A Ge–vacancy defect pair (Ge_{Al}–Va_{Al}) in aluminium nitride (charge +1, spin 3/2, about Cs symmetry, nucleus: N with 3 Al at 1.88 Å, 3.48 Å from the atom with the most spin) was studied in r²SCAN on HSE06 geometries (remark: in a test radical the isotropic part was over 25% off the all-electron value), where its isotropic ¹⁴N hfcc equals 16.0 MHz and its dipolar hyperfine coupling T of ¹⁴N (A∥ = A_iso + 2T) equals 11.9 MHz.
A Be–P defect pair (Be_{Ga}–P_{N}) in gallium mononitride (charge 0, spin 1/2, about Cs symmetry, nucleus: N with 1 Be at 1.74 Å and 3 Ga at 1.94 to 1.97 Å, 3.02 Å from the atom with the most spin) was studied in PBEsol on HSE06 geometries, where its isotropic ¹⁴N hfcc equals 7.03 MHz, its dipolar hyperfine coupling T of ¹⁴N (A∥ = A_iso + 2T) equals 3.75 MHz and its atomic spin population (Voronoi partitioning) equals 0.074 electrons.